Task: estimate the HSE06 result for Y₂PdGa₂ [No. 12].
Answer: density of states within about 0.4 eV of the Fermi level 0.528 states/eV per atom

Task: estimate the r²SCAN result for TaNb₃W₄ [No. 107].
Answer: density of states within about 0.4 eV of the Fermi level 0.671 states/eV per atom and energy of mixing from NbW and TaW in the P4/nmm structure -0.018 meV/atom

Task: estimate the r²SCAN result for Cs₂CuAuI₆ [No. 139].
Answer: energy of formation -0.99 eV per atom

Task: estimate the LDA result for InCrBF₆ [No. 1] (remark: doubtful: it includes the strain energy of another functional's geometry).
Answer: energy of formation -2.44 eV per atom